DFT results

| formula | symmetry | method | lowest Γ-point phonon frequency excluding acoustic modes (imaginary reported as negative) [1/cm] |
|---|---|---|---|
| NiCo2Mn | Pmma | PET-OMat-S (machine-learned potential) | 140.4 |
| ZnPbSeTe | P3m1 | MACE-MPA-0 (machine-learned potential) | 19.88 |